DFT results

formula; symmetry; system; method; remark; surface energy [J/m2]
Mo2CoNi2Si4; P-3m1; (11-20) surface, 5.6 Å film; HSEsol; doubtful: it includes the strain energy of another functional's geometry; 2.2
Ba2ZnIn; Fm-3m; (110) surface, 11.6 Å film; PBEsol; -; 0.5